## monoclinic PtTa$_{2}$S$_{4}$Se$_{2}$ (C2/m, #12), under 6 GPa pressure
rev-vdW-DF2 results
volume: 18.2 Å³ per atom

## Ti3Ru2Ir (I4/mmm)
r2SCAN results
volume: 14.6 Å³ per atom